Within DFT (PBEsol), In2BrCl (space group Pm) is found to have an ω$_{max}$(Γ) of the simulation cell of 127.0 cm⁻¹ and a formation energy referenced to the Cmcm phases of InCl and InBr of 6.533 meV/atom.

Within r2SCAN+D3(BJ)-ATM, CsRbLi$_{2}$Zn$_{2}$O$_{4}$ (space group #21) is found to have an ω$_{max}$(Γ) of the simulation cell of 567.7 cm⁻¹ and a formation energy referenced to the I$\bar{4}$m2 phases of RbLiZnO$_{2}$ and CsLiZnO$_{2}$ of 1.729 meV/atom.

Ba$_{2}$SrTiSn$_{2}$O$_{9}$ (space group #164) was studied in DFT (r2SCAN), where its ω$_{max}$(Γ) of the simulation cell equals 781.5 cm⁻¹.

Within PET-OMAD-S (machine-learned potential), TaW$_{4}$Mo (space group #6) is found to have an ω$_{max}$(Γ) of the simulation cell of 252.0 cm⁻¹.

TiVSn$_{2}$O$_{8}$ (space group #71) was studied in DFT (r2SCAN), where its ω$_{max}$(Γ) of the simulation cell equals 790.8 cm⁻¹ and its largest single-site spin moment (m$_{max}$) equals 0.876 Bohr magnetons.

Within hybrid DFT (HSE06), CsRbNiO$_{2}$ (space group #63) is found to have an ω$_{max}$(Γ) of the simulation cell of 841.5 cm⁻¹, a largest single-site spin moment (m$_{max}$) of 1.461 Bohr magnetons and a formation energy referenced to the I4/mmm phases of Cs$_{2}$NiO$_{2}$ and Rb$_{2}$NiO$_{2}$ of 7.407 meV/atom.

MgZnBe$_{2}$Se$_{4}$ (space group #82) was studied in DFT (PBEsol), where its ω$_{max}$(Γ) of the simulation cell equals 515.8 cm⁻¹, its formation energy referenced to the I$\bar{4}$2d phases of MgBeSe$_{2}$ and ZnBeSe$_{2}$ equals 6.551 meV/atom, its harmonic mean of the directional hole effective masses equals 0.369 m0, its G$_{H}$ equals 32.03 GPa, its E$_{VRH}$ equals 82.78 GPa and its Hill-averaged Poisson ratio equals 0.292.

Within PET-OMAD-S (machine-learned potential), Cs$_{3}$KCu$_{3}$Ag (space group #25) is found to have an ω$_{max}$(Γ) of the simulation cell of 242.5 cm⁻¹ and a formation energy referenced to the Pmm2 phases of Cs$_{4}$Cu$_{3}$Ag and K$_{4}$Cu$_{3}$Ag of 5.397 meV/atom.

Ti$_{2}$MoPt (space group #123) was studied in MACE-MPA-0 (machine-learned potential), where its ω$_{max}$(Γ) of the simulation cell equals 273.2 cm⁻¹.

Ag2N2C2SO (space group Pm) was studied in r2SCAN+D3(BJ), where its ω$_{max}$(Γ) of the simulation cell equals 2250 cm⁻¹.

Within HSE12+SOC, Cs$_{2}$KRbPt$_{2}$C$_{4}$ (space group #8) (remark: doubtful: differences from other cells or methods may come from unequal k-meshes, smearings or other settings) is found to have an ω$_{max}$(Γ) of the simulation cell of 1911 cm⁻¹.

Within DFT (PBEsol), normal spinel MgGa$_{2}$O$_{4}$ is found to have an ω$_{max}$(Γ) of the simulation cell of 678.8 cm⁻¹.

Within DFT (r2SCAN), monoclinic Ag2CdGeSeS3 (space group Cm) is found to have an ω$_{max}$(Γ) of the simulation cell of 366.4 cm⁻¹ and a formation energy referenced to the I$\bar{4}$2m phases of Ag$_{2}$CdGeS$_{4}$ and Ag$_{2}$CdGeSe$_{4}$ of 1.431 meV/atom.

Zn$_{5}$CdSe$_{6}$ (space group #157) was studied in DFT (r2SCAN), where its ω$_{max}$(Γ) of the simulation cell equals 223.1 cm⁻¹ and its formation energy referenced to the P63mc phases of CdSe and ZnSe equals 5.109 meV/atom.

Within hybrid DFT (HSE06), KSeO$_{4}$ (space group #2) is found to have an ω$_{max}$(Γ) of the simulation cell of 987.2 cm⁻¹.

Within DFT (PBEsol), Ca2TaO3 (space group C2/m) (on the lattice of Ca2VO3) is found to have an ω$_{max}$(Γ) of the simulation cell of 494.1 cm⁻¹.